## InNbO₄ (space group F4̄3m, #216)
r²SCANh results
computed bandgap: 5.9 eV

## ordered Ba₀.₅Ca₀.₅Eu₂ (space group P4/mmm, #123)
GGA-PBEsol results
C13: 13.12 GPa
C33: 20.07 GPa
C44: 15.69 GPa
highest spin magnetic moment among all atomic sites: 7.308 μ_B
Poisson's ratio (Voigt–Reuss–Hill average): 0.246
aggregate compressional wave velocity V_P: 2.242 km s⁻¹

## ordered Ta₀.₅Nb₀.₅ (space group Fd3̄m, #227)
MACE-MPA-0 (machine-learned potential) results
average volume per atom: 18 A^3/atom

## SiS2 (space group P3221), at 4.5 GPa
HISS results
computed bandgap: 3.7 eV

## La₂NSnY (space group P4/mmm, #123)
GGA-PBEsol results
mean density of states in a window of roughly ±0.2 eV centred on E_F: 0.687 states/eV per atom
shear modulus (VRH average): 47.15 GPa
aggregate Young's modulus Y (VRH): 118.8 GPa
C11: 157.4 GPa
C12: 30.54 GPa
C13: 52.41 GPa

## ordered Zr₀.₅Ti₀.₅Ge (space group P2/m, #10)
HSE results
mean density of states in a window of roughly ±0.2 eV centred on E_F: 0.264 states/eV per atom
average Fermi velocity: 4.857 10⁵ m/s

## CInTi₂ MAX phase, [0001] axis strained uniaxially by -1.5%
PET-OMat-S (machine-learned potential) results
lowest zone-center optical phonon frequency (negative if imaginary): 66.93 cm-1

## NiPd₂V (space group P4/mmm, #123)
HSE results
mean density of states in a window of roughly ±0.2 eV centred on E_F: 0.771 states/eV per atom
average Fermi velocity: 4.688 10⁵ m/s
shear modulus (VRH average): 70.76 GPa
aggregate Young's modulus Y (VRH): 189.5 GPa
C11: 326.0 GPa
C12: 141.9 GPa